First-principles data

Within PBE, Cu3Ir4Ni [P2] is found to have a mean distance from Ir to its 12 nearest neighbours of 2.663 Å.